First-principles data

magnesium chromium germanide (MgCr6Ge6) [P6/mmm]
functional: DFT (PBE)
lattice constant a: 5.067 Å
lattice constant c: 8.259 Å

GeSi3O8 [C2], at 12 GPa
functional: DFT (PBEsol)
lattice constant a: 6.446 Å
lattice constant b: 6.397 Å
lattice constant c: 6.156 Å
density: 3.728 g/cm³
mean distance to the nearest neighbour: 1.625 Å
shortest distance from Si to its first shell of neighbours: 1.611 Å

niobium platinum selenide (NbPtSe4) [P2/m]
functional: PBE+D3(BJ)
lattice constant a: 5.646 Å
lattice constant b: 3.624 Å
lattice constant c: 6.240 Å
density: 7.856 g/cm³
mean distance to the nearest neighbour: 2.553 Å
β of the conventional cell: 90.77 °

WCrAs2Cl2 [P-6m2]
functional: PBE+D3(BJ)
lattice constant a: 2.974 Å
lattice constant c: 13.38 Å
density: 7.397 g/cm³
mean distance to the nearest neighbour: 2.505 Å

hafnium titanium niobium nitride (Hf2TiNbN4) [Cmmm], +0.5% biaxial strain parallel to (001)
functional: DFT (PBEsol)
lattice constant a: 6.281 Å
lattice constant b: 8.846 Å
lattice constant c: 3.090 Å
density: 10.71 g/cm³
mean distance to the nearest neighbour: 2.183 Å
shortest distance from N to its first shell of neighbours: 2.160 Å

Tm-Mn-Co-In compound Tm9Mn6CoIn14 [Fm-3m]
functional: DFT (PBE)
lattice constant a: 14.05 Å

tungsten molybdenum oxide (WMoO6) [Amm2], -2% biaxial strain parallel to (001)
functional: DFT (PBEsol)
lattice constant a: 7.244 Å
lattice constant b: 5.377 Å
lattice constant c: 5.635 Å
density: 5.686 g/cm³
mean distance to the nearest neighbour: 1.777 Å
shortest distance from Mo to its first shell of neighbours: 1.730 Å

TiPtSi2 [Pmn21]
functional: DFT (PBEsol)
lattice constant a: 3.544 Å
lattice constant b: 5.459 Å
lattice constant c: 6.227 Å
density: 8.246 g/cm³
mean distance to the nearest neighbour: 2.507 Å